Simulation summary

| Crystal | Symmetry | Case | Method | Remark | Result |
|---|---|---|---|---|---|
| Mo | Im3̄m | unsupported (100) film with a thickness of 1.1 nm, made, thickness: 7 atomic layers, top-side adsorbate: ordered N at 10.1 atoms/nm², temperature: 300 K, transport direction: [001] | PBEsol on rescaled r2SCAN geometries | not checked against measurements | ballistic conductance per width 12.2 G₀/nm; ballistic conductance per cross-sectional area 0.866 ×10¹⁵ S/m²; ratio to the bulk's ballistic conductance per area 0.660; ratio to the bulk's conductivity (at the same constant relaxation time) 0.328; share of the ballistic conductance in the majority spin channel 52 % |
| W | Im-3m | free-standing 3.02 nm thick (111) film, 33 atomic layers, 300 K, current along [10-1] | PBEsol + non-self-consistent spin-orbit coupling on rescaled r2SCAN geometries | not checked against measurements | ballistic conductance per width 14.7 G₀/nm; ballistic conductance per cross-sectional area 0.379 ×10¹⁵ S/m²; ratio to the bulk's ballistic conductance per area 0.460; ratio to the bulk's conductivity (at the same constant relaxation time) 0.210 |
| AlMo₃ | Pm3̄n | unsupported (111) film with a thickness of 0.75 nm, made, thickness 11 atomic layers, two Al-terminated surfaces, T = 300 K, I ∥ [12̄1] | PBEsol on rescaled r2SCAN geometries | not checked against measurements | ballistic conductance per width 2.28 G₀/nm; ballistic conductance per cross-sectional area 0.237 ×10¹⁵ S/m²; ratio to the bulk's ballistic conductance per area 0.468; ratio to the bulk's conductivity (at the same constant relaxation time) 0.120 |
| CoSi₂ | Fm3̄m | unsupported (111) film with a thickness of 0.61 nm, made, 6 atomic layers, Si termination top and bottom, bulk-truncated d_12(Si–Co) = 0.77 Å, ordered N adatoms (8.2 nm⁻²) on the top face only, 300 K, I ∥ [12̄1] | r2SCAN | not checked against measurements; the adsorbed layer is unstable against desorbing as molecules | ballistic conductance per width (Fermi level shifted by -0.2 eV) 6.32 G₀/nm; ballistic conductance per width (Fermi level shifted by -0.1 eV) 5.79 G₀/nm; ballistic conductance per width (Fermi level shifted by +0.1 eV) 4.72 G₀/nm; ballistic conductance per width (Fermi level shifted by +0.2 eV) 4.07 G₀/nm |